DFT results

polar orthorhombic hafnia (No. 29), complex of an oxygen vacancy and oxygen-site carbon, charge -1, spin 1/2, on the O site with 3 Hf at a mean 2.10 Å and the O site with 4 Hf at a mean 2.18 Å, about C1 symmetry, nucleus: O with 3 Hf at 2.06 to 2.16 Å, 2.09 Å from the atom with the most spin
functional: hybrid DFT (HSE06)
remark: this charge is never the stable one; the electron may be partly the host's own
site-projected net spin of p character (PAW sphere): 0.011 electrons

α-quartz silicon dioxide, interstitial silicon, charge +1, spin 1/2, about C1 symmetry, nucleus: O with 2 Si at 1.59 to 1.60 Å, part of the defect, 3.18 Å from the atom with the most spin
functional: hybrid DFT (HSE06)
remark: the state is in doubt
site-projected net spin of p character (PAW sphere): 0.009 electrons

corundum (aluminum oxide), aluminum-site copper, charge +1, spin 1/2, about C1 symmetry, nucleus: O with 3 Al at 1.85 to 1.97 Å and 1 Cu at 1.94 Å, 1.94 Å from the atom with the most spin
functional: hybrid DFT (HSE06)
site-projected net spin of p character (PAW sphere): 0.135 electrons

β-silicon nitride, complex of nitrogen-site carbon and silicon-site boron, charge -1, spin 1/2, on the N site with 3 Si at a mean 1.73 Å, about Cs symmetry, nucleus: N with 1 B at 1.62 Å and 2 Si at 1.71 to 1.72 Å, 2.65 Å from the atom with the most spin, mean of 2 alike
functional: hybrid DFT (HSE06)
site-projected net spin of p character (PAW sphere): 0.013 electrons

beta-Ga2O3 (C2/m), Cu on Ga's site, charge -1, spin 1/2, on the Ga site with 6 O at a mean 2.00 Å, about C1 symmetry, nucleus: O with 3 Ga at 1.85 to 2.07 Å and 1 Cu at 1.99 Å, 1.99 Å from the atom with the most spin
functional: hybrid DFT (HSE06)
site-projected net spin of p character (PAW sphere): 0.053 electrons

aluminum nitride, complex of a nitrogen vacancy and nitrogen-site oxygen, charge +1, spin 1/2, about Cs symmetry, nucleus: O with 4 Al at 1.90 to 1.99 Å, part of the defect, 1.99 Å from the atom with the most spin
functional: hybrid DFT (HSE06)
site-projected net spin of p character (PAW sphere): 0.035 electrons

cubic indium(III) oxide, complex of indium-site silicon and oxygen-site nitrogen, charge +3, spin 1/2, on the In site with 6 O at a mean 2.19 Å, about C1 symmetry, nucleus: O with 1 Si at 1.82 Å and 3 In at 2.20 to 2.33 Å, 2.7 Å from the atom with the most spin
functional: hybrid DFT (HSE06)
site-projected net spin of p character (PAW sphere): 0.020 electrons

IGZO (No. 10), complex of a zinc antisite on the gallium site and gallium-site silicon, Ga and Zn ordered in rows, charge +1, spin 1/2, about C1 symmetry, nucleus: O with 1 Zn at 1.97 Å and 3 In at 2.16 to 2.18 Å, 2.88 Å from the atom with the most spin
functional: hybrid DFT (HSE06)
site-projected net spin of p character (PAW sphere): 0.035 electrons

hafnium orthosilicate (No. 141), silicon-site aluminum, charge 0, spin 1/2, about Cs symmetry, nucleus: O with 1 Si at 1.63 Å and 2 Hf at 2.11 to 2.30 Å, 2.79 Å from the atom with the most spin, mean of 2 alike
functional: hybrid DFT (HSE06)
remark: a lower, rearranged state exists
site-projected net spin of p character (PAW sphere): 0.025 electrons

monoclinic ZrO2 (P21/c), vacancy of O next to a vacancy of O, charge +1, spin 1/2, on the O site with 4 Zr at a mean 2.21 Å and the O site with 3 Zr at a mean 2.09 Å, about C1 symmetry, nucleus: O with 3 Zr at 2.06 to 2.12 Å, 3.63 Å from the atom with the most spin
functional: hybrid DFT (HSE06)
site-projected net spin of p character (PAW sphere): 0.012 electrons

gallium(III) nitride, gallium-site zinc, charge 0, spin 1/2, about Cs symmetry, nucleus: N with 3 Ga at 1.94 to 1.95 Å and 1 Zn at 2.15 Å, with the most spin
functional: hybrid DFT (HSE06)
site-projected net spin of p character (PAW sphere): 0.312 electrons

HfZrO4 (Pc), vacancy of O next to a vacancy of Zr, polar orthorhombic phase, Hf and Zr in alternate (001) planes, charge -3, spin 1/2, on the O site with 1 Hf and 2 Zr at a mean 2.11 Å, about C1 symmetry, nucleus: O with 2 Zr at 2.09 to 2.27 Å and 2 Hf at 2.12 to 2.25 Å, 2.09 Å from the atom with the most spin
functional: hybrid DFT (HSE06)
site-projected net spin of p character (PAW sphere): 0.008 electrons

zinc(II) oxide, oxygen-site selenium, charge +1, spin 1/2, about C1 symmetry, nucleus: O with 4 Zn at 1.92 to 2.00 Å, 3.25 Å from the atom with the most spin
functional: hybrid DFT (HSE06)
site-projected net spin of p character (PAW sphere): 0.047 electrons

4H-silicon carbide, complex of interstitial oxygen and carbon-site oxygen, 4H polytype, charge +1, spin 1/2, on the hexagonal site of C, about Cs symmetry, nucleus: O with 3 Si at 1.75 to 1.80 Å, part of the defect, 2.75 Å from the atom with the most spin
functional: hybrid DFT (HSE06)
remark: this charge is never the stable one
site-projected net spin of p character (PAW sphere): 0.029 electrons

rutile germania, oxygen vacancy, charge +1, spin 1/2, about C2v symmetry, nucleus: O with 3 Ge at 1.88 to 1.91 Å, 1.88 Å from the atom with the most spin, mean of 2 alike
functional: hybrid DFT (HSE06)
remark: this charge is never the stable one
site-projected net spin of p character (PAW sphere): 0.017 electrons